Si0.5Ge0.5(100), with OH on each dimer's Si and H on its Ge, on alternate sides of the row, reaction OH* + aniline → NHPh* + H2O, 1.22 nm² surface unit cell, gas-phase pressure of 10 Pa | transition-state theory on r²SCAN+rVV10 (remark: not checked against measurements; one random arrangement of the alloy; with estimated vibrations) | E$_{a}$ for desorption of the gaseous product (Arrhenius, 250 °C) 0.58 eV | log10 A (s⁻¹) for desorption of the gaseous product at 250 °C 16.4 | log10 k$_{des}$ (k$_{des}$ in s⁻¹) for the gaseous product at 250 °C 10.8